Calculated properties

Q: What does PBEsol give for GeSc₂Te₄ [Cmme]?
A: The heat of formation is -0.8 eV atom⁻¹.

Q: What does LDA give for Co3Pd2Ni2 [R3m] (remark: doubtful: it includes the strain energy of another functional's geometry)?
A: The heat of formation is 0.2 eV atom⁻¹.

Task: estimate the PBEsol result for Li2TaNbO6 [R3] (R3 order with 77% unlike pairs).
Answer: heat of formation -2.7 eV atom⁻¹

Q: What does PBEsol give for Zr2WHfSi4 [Pm] (remark: doubtful: it includes the strain energy of another functional's geometry)?
A: The heat of formation is -0.7 eV atom⁻¹.

Q: What does vdW-DF-cx give for NaLaHf₂O₆ [Amm2]?
A: The heat of formation is -3.5 eV atom⁻¹.

Task: estimate the SevenNet-l3i5 (machine-learned potential) result for MgZnO₂ [P3m1].
Answer: heat of formation -2.0 eV atom⁻¹

Q: What does PET-OMAD-S (machine-learned potential) give for TiSiC2 [Ima2]?
A: The heat of formation is -0.1 eV atom⁻¹.

Q: What does PBEsol give for D03 Fe₃Ga?
A: The heat of formation is -0.1 eV atom⁻¹.

Task: estimate the PBE result for HfNiGe₂Si₂ [F222].
Answer: heat of formation -0.1 eV atom⁻¹

Q: What does MACE-MPA-0 (machine-learned potential) give for SrV2As2 [P-3m1]?
A: The heat of formation is -0.5 eV atom⁻¹.

Q: What does WC give for In2Al2P3Sb [Pm] (remark: doubtful: it includes the strain energy of another functional's geometry)?
A: The heat of formation is -0.2 eV atom⁻¹.

Q: What does PBE give for Pb₂HfSnO₆ [P4/mmm]?
A: The heat of formation is -1.9 eV atom⁻¹.

Q: What does PET-OMat-S (machine-learned potential) give for MnAg [R3̄m] (remark: not the ground state)?
A: The heat of formation is 0.3 eV atom⁻¹.

Q: What does PBE give for Ru2ZrN3 [P-3m1]?
A: The heat of formation is 0.1 eV atom⁻¹.

Task: estimate the PET-OMat-S+D3(BJ) (machine-learned potential) result for InTaC2 [P63mc].
Answer: heat of formation 0.5 eV atom⁻¹

Task: estimate the WC result for BiSb [Fm3̄m] (remark: doubtful: it includes the strain energy of another functional's geometry).
Answer: heat of formation 0.0 eV atom⁻¹

Q: What does PBEsol give for YSc₂Al₃N₆ [Cm]?
A: The heat of formation is -1.5 eV atom⁻¹.

Q: What does PBEsol give for BaHfIr6Si4 [P6/mmm]?
A: The heat of formation is -0.6 eV atom⁻¹.

Task: estimate the MACE-MPA-0 (machine-learned potential) result for IrPt3Si4 [Pm].
Answer: heat of formation -0.7 eV atom⁻¹

Task: estimate the PBEsol result for Ni₃Cu₃Sn₂ [R3̄m].
Answer: heat of formation -0.1 eV atom⁻¹

Q: What does r²SCAN+D3(BJ) give for Ga₄TeSe₃ [P3̄m1] (ordered P3̄m1 structure with 0% unlike-atom pairs)?
A: The heat of formation is -0.6 eV atom⁻¹.

Q: What does r²SCAN give for GeBiSbTe₄ [R3m] (remark: doubtful: it includes the strain energy of another functional's geometry)?
A: The heat of formation is 0.0 eV atom⁻¹.

Q: What does vdW-DF-cx give for Hf₃ZrO₈ [Pmmm] (remark: doubtful: it includes the strain energy of another functional's geometry)?
A: The heat of formation is -3.8 eV atom⁻¹.

Q: What does revPBE give for MnFePdNi [P3m1] (remark: doubtful: it includes the strain energy of another functional's geometry)?
A: The heat of formation is 0.2 eV atom⁻¹.